Task: estimate the r2SCANh result for ilmenite sodium niobium oxide.
Answer: energy of formation -2.75 eV/atom
As measured, NaNbO3 (rhombic, Pbcm) has a formation enthalpy of -1325 kJ/mol, or -2.747 eV/atom (298 K).

Q: What does DFT (r2SCAN) give for SrSnSiO5 in C2/c?
A: The energy of formation is -2.74 eV/atom.

Q: What does an optimally tuned hybrid with spin-orbit coupling give for Be2 F5 Tl1 in P4_132, #213?
A: The calculated band gap is 9.62 eV.

Q: What does r2SCAN+U give for Co2 O7 Sr4 in C2/m, #12?
A: The density is 5.37 g/cm³.

Task: estimate the hybrid DFT (HSE06) result for BaO in P4/nmm.
Answer: calculated band gap 3.29 eV
As measured, BaO (rocksalt, Fm-3m) has a band gap of 4.0 eV.

Q: What does r2SCAN+rVV10 give for B4 H8 N2 O7 in Fdd2, #43?
A: The density is 1.81 g/cm³, the energy above competing phases is 26 meV/atom and the cohesive energy is 5.05 eV/atom.

Q: What does PBEsol+DMFT at 600 K give for γ-sodium ferrite?
A: The magnetic ions' share of the states at the poorer edge of that gap is 0.0 %.

Task: estimate the r2SCAN+U result for double perovskite strontium chromium rhenium oxide in I4/m, #87.
Answer: density 7.09 g/cm³ and states at Fermi level 0.27 per eV per atom

Q: What does r2SCAN+U give for Ca2 Fe1 Nb1 O6 in R3, #146?
A: The density is 4.53 g/cm³ and the energy above competing phases is 20 meV/atom.

Q: What does r2SCAN+rVV10 give for Au1 Li1 O2 Zn1 in R3m, #160?
A: The net moment is 0.00 μB/atom.

Q: What does DFT (r2SCAN) give for RaAc2AgO5 in P4/mbm?
A: The largest atomic moment is 0.40 μB and the magnetisation is 0.07 T.

Q: What does hybrid DFT (HSE06) give for lithium perchlorate in F-43m, #216?
A: The calculated least direct gap is 7.80 eV.

Q: What does DFT (r2SCAN) give for Fe1 Sb2 Zr6 in P-62m, #189?
A: The energy of formation is -0.55 eV/atom.

Q: What does hybrid DFT (HSE06) give for Cs6AuSbTe in P-6?
A: The calculated band gap is 0.45 eV.

Q: What does DFT (r2SCAN) give for Cr3S4-type FeTi2S4 in C2/m?
A: The volume is 16.9 Å³/atom.

Q: What does DFT (r2SCAN) give for chalcopyrite ZnSiAs2 in I-42d?
A: The volume is 21.5 Å³/atom.

Task: estimate the DFT-PBEsol result for Mn1 V7 in Im-3m, #229.
Answer: energy of formation -0.07 eV/atom

Q: What does DFT (r2SCAN) give for P10 Si7 Sr1 in P1, #1?
A: The volume is 20.4 Å³/atom.

Q: What does DFT (r2SCAN) give for Co2 Cu1 S3 in Cc, #9?
A: The volume is 17.8 Å³/atom.

Task: estimate the DFT (r2SCAN) result for La1 Nb2 O6 in Cmmm, #65.
Answer: density 5.60 g/cm³, energy above competing phases 27 meV/atom, cohesive energy 6.95 eV/atom and states at Fermi level 0.24 per eV per atom

Task: estimate the PBEsol+DMFT at 600 K result for tricobalt tetroxide in Fd-3m, #227 (double counting: following, kelvin: 600).
Answer: magnetic ions' share of the states at the poorer edge of that gap 0.0 %

Task: estimate the DFT (r2SCAN) result for Ag1 O6 V1 W1 in Cm, #8.
Answer: energy of formation -2.04 eV/atom

Task: estimate the hybrid DFT (HSE06) result for Br7 Ca2 Rb3 in I4/mmm, #139.
Answer: calculated least direct gap 5.55 eV

Q: What does hybrid DFT (HSE06) give for defect chalcopyrite cadmium gallium selenide in I-4, #82?
A: The net moment is 0.00 μB/atom.